Computed values

According to r2SCAN+rVV10, triclinic C$_{12}$H$_8$CuN$_5$S$_2$ (P-1) has a shear modulus of 5.6 GPa, a Young's modulus of 14.7 GPa, a Poisson ratio of 0.32, a density of 1.82 g/cm³, a hydrostatic bulk modulus of 11.9 GPa and a universal anisotropy index of 3.8. According to DFT-r2SCAN, trigonal AlPd$_3$Sc$_2$ (P-3m1) has a colour CIELAB (L*) of 70, a colour CIELAB (a*) of 16, a colour CIELAB (b*) of 16 and a colour CIELAB (C*) of 22. At the r2SCAN+rVV10 shifted to the HSE06 gap level, In2UI4Cl2 (C2/m) shows a calculated onset above band gap of 0.15 eV, an onset of direct absorption at 10 per μm of 4.14 eV, a direct absorption at 589 nm of 0.00 per μm and an efficiency of an ideal solar cell 0.5 μm thick by direct absorption of 7.8 %. At the DFT-r2SCAN level, Sr2PdGa3Ge4 (P-4m2) shows a resistivity times mean free path along worst axis of 142 ×10⁻¹⁶ Ω m².